orthorhombic GaAlNAs (Pmm2) by PBEsol → atomic volume 16.0 Å3/atom
cassiterite (SnO2), (001) plane strained biaxially by +3% by GW (G0W0@PBEsol) → theoretical smallest valence-to-conduction band gap at the same k-point 1.718 eV; vs expt.: unstrained SnO2 (P42/mnm): band gap 3.6 eV (bulk)
RbTiOSe (Pmm2) by SevenNet-0 (machine-learned potential) (remark: doubtful: it relaxed to a cell whose proportions differ from the given one's by over 8%) → Voigt–Reuss–Hill shear modulus 10.00 GPa, E_VRH 27.37 GPa, polycrystalline Poisson's ratio ν (Hill average) 0.368, vL (polycrystal) 3.613 km/s, polycrystalline transverse sound velocity 1.649 km/s, Debye temperature from elastic wave velocities 187.3 K
rhombohedral ordered Ga0.25In0.75As (R3m) by LDA → atomic volume 26.1 Å3/atom
tetragonal TiRuO4 (P-421m), under biaxial strain of +1% in the (100) plane, other dimensions fixed by PBEsol → density of states N(E) averaged over approximately EF ± 0.4 eV 0.513 states/eV per atom, elastic strain energy 3.180 meV/atom, mean biaxial stress (tension positive) 5.232 GPa
trigonal Zn5HgS6 (P3m1) by SevenNet-0 (machine-learned potential) → K0 66 GPa
trigonal ordered CuAl0.5Ga0.5O2 (P-3m1) by LDA (remark: doubtful) → harmonic mean of the directional hole effective masses 3.624 m_e
Li5Cl4Br (I4/mmm), at 8 GPa by PET-OMAD-S (machine-learned potential) → atomic volume 14.4 Å3/atom
TaNbO5 (Pmn21), +2.4% biaxial strain in the (001) plane by PBE → cell parameter a 3.953 Å, cell parameter along the b axis 4.045 Å, lattice constant c 12.81 Å, density 5.736 g/cm^3, ⟨dNN⟩ 1.883 Å, shortest Ta–neighbor distance in the first coordination shell 1.828 Å
tetragonal ordered Ba0.5Ca0.5SnO3 (P4/mmm) by SevenNet-0 (machine-learned potential) (remark: without LO-TO splitting) → maximum zone-center phonon frequency (no LO-TO splitting) 734 1/cm
Rb3CoF5 (P4/mbm) by PBE+U → cell parameter a 7.559 Å, lattice constant c 6.512 Å
orthorhombic BaCrF5 (P212121) by PBE+U → largest on-site spin moment 2.910 μB
NbSSe, sheet, +0.75% biaxial strain in its plane by LDA → density of states N(E) averaged over approximately EF ± 0.2 eV 0.902 states/eV per atom, elastic strain energy 1.443 meV/atom, average in-plane stress (tensile positive) 1.037 N/m
W2SSe3 (C2/m), +1% biaxial strain in the (100) plane by r2SCAN+D3(BJ) → atomic volume 20.2 Å3/atom
Heusler Co2MnGa (Fm-3m), at 4 GPa by PBE → atomic volume 11.5 Å3/atom
orthorhombic SiO2 (Ima2), (001) plane strained biaxially by +0.5% by r²SCAN → theoretical bandgap energy 6.34 eV; vs expt.: unstrained SiO2 (phase not stated): band gap 9.0 eV (indirect)
monoclinic ordered Cs0.5Rb0.5ScSe2 (C2/m), under uniaxial strain of -1% in the [001] direction by LDA → harmonic mean of the directional hole effective masses 0.374 m_e
rhombohedral BaFe2ZrO6 (R3) by rigid-ion Morse (force field) → lowest zone-center optical phonon frequency (negative if imaginary) 120.5 1/cm
monoclinic InGaAlAs3 (Cm) by HSE06@PBE → theoretical smallest valence-to-conduction band gap at the same k-point 0.875 eV
hexagonal LiAgB2 (P-6m2), under 6 GPa by PBE → atomic volume 11.1 Å3/atom
rhombohedral ordered GaTe0.25Se0.5S0.25 (R3m), under uniaxial strain of -2.25% in the [11-20] direction by PBE+D3(BJ) → atomic volume 24.6 Å3/atom
cubic SrZrO3 (Pm-3m), under 20 GPa by r²SCAN → theoretical smallest valence-to-conduction band gap at the same k-point 4.242 eV
CuSn5O6 (P4mm), -2.4% biaxial strain in the (001) plane by rev-vdW-DF2 → atomic volume 16.7 Å3/atom
monoclinic ordered Ga0.5Sc0.5N (Cm), at the lattice parameters of GaAlN2 by PBE → theoretical smallest valence-to-conduction band gap at the same k-point 3.231 eV